Calculated properties

r2SCAN run on Co2PtCu4 (R3m, no. 160), -3.6% biaxial strain parallel to (0001) finished: mean density of states in a window of roughly ±0.2 eV centred on E_F = 0.589 states/eV per atom, spin polarisation of the electronic states near the Fermi level = -53.35 %, largest atomic spin magnetic moment = 1.970 μB
PBE run on Sc3AlN4 (P4/mmm) (remark: doubtful: the gap is so narrow that the bands may be crossed or inverted) finished: theoretical lowest direct bandgap = 0.096 eV
LAK run on BaO2 (Pnma, no. 62) finished: energy relative to the I4/mmm phase = 24.26 meV/atom
PBEsol run on HfCo6Ge6 (P6/mmm, no. 191), +1.2% biaxial strain parallel to (0001) finished: ε_⊥ (normal to the (0001) plane) = -0.633 %
PBEsol run on Ti2SiPb (P-6m2, no. 187), -0.5% biaxial strain parallel to (0001) finished: atomic volume = 19.1 Å³ per atom
PBEsol run on Ba2Sn3 (Immm, no. 71), +0.8% biaxial strain parallel to (010) finished: d_max from Ba to its first coordination shell = 4.294 Å, ε_⊥ (normal to the (010) plane) = -0.673 %
LDA run on CoPdSi2 (P2_1, no. 4), -1.2% strain applied along the [100] axis finished: mean density of states in a window of roughly ±0.2 eV centred on E_F = 0.408 states/eV per atom, strain energy E_s = 0.910 meV/atom, σ (uniaxial, tension positive) = -2.100 GPa
r2SCAN run on TaAg2 (I4/mmm), at 9 GPa finished: atomic volume = 16.3 Å³ per atom
HSEsol run on Bi2Te3 (R-3m, no. 166), +1% biaxial strain parallel to (0001) finished: theoretical lowest direct bandgap = 0.439 eV [experiment: unstrained Bi2Te3 (R-3m): smallest direct gap 0.18 eV]
LDA run on CoNiTi2O6 (R3), +3.6% uniaxial strain along [0001] (remark: not the ground state) finished: theoretical bandgap = 0.00 eV
LDA run on α-ZrNBr, -1.6% biaxial strain parallel to (001) finished: theoretical bandgap = 1.86 eV
GFN1-xTB (tight binding) run on PtZrTiS6, sheet finished: directionally averaged hole effective mass (harmonic mean) = 0.678 mₑ